Calculated properties

gaseous In(SH), name: (sulfanyl)indium by binary-encounter-Bethe (BEB) theory on G0W0 levels//ωB97X-D3(BJ) (remark: not checked against measurements) → total ionization cross section at an incident electron energy of 10 eV 0.569 Å², total ionization cross section at an incident electron energy of 12 eV 1.52 Å², total ionization cross section at an incident electron energy of 15 eV 3.14 Å², total ionization cross section at an incident electron energy of 20 eV 5.25 Å², total ionization cross section at an incident electron energy of 30 eV 7.68 Å², total ionization cross section at an incident electron energy of 50 eV 9.29 Å²
amorphous indium zinc oxide with an atomic In:Zn ratio of 1:1, O atom (bonded to 1 In and 3 Zn; 3.19 Å from the defect) at an O vacancy (charge 0; the missing O was bonded to 1 In and 2 Zn; nearest metals Zn at 1.4 Å, Zn at 1.7 Å, In at 1.9 Å, Zn at 3.4 Å and Zn at 3.5 Å) by r²SCAN (remark: such values missed their lab check; a learned potential made the glass) → ¹⁷O C_Q -2.75 MHz, quadrupolar asymmetry parameter η<sub>Q</sub> 0.61